formula	symmetry	case	method	E<sub>f</sub> (5 nm NP, from slabs relaxed by MLIP, not DFT) [eV per atom]
pyrochlore Gd<sub>2</sub>Hf<sub>2</sub>O<sub>7</sub>	-	face: (1 0 0)	r²SCAN, with faces that a learned potential relaxed and DFT didn't	-3.638
VSiAs	Pnma, no. 62	-	PBEsol, with faces that a learned potential relaxed and DFT didn't	-0.289
PbS	P6<sub>3</sub>/mmc, no. 194	-	rev-vdW-DF2, with faces that a learned potential relaxed and DFT didn't	-0.478
V<sub>13</sub>S<sub>24</sub>	R-3, no. 148	-	r²SCAN, with faces that a learned potential relaxed and DFT didn't	-0.986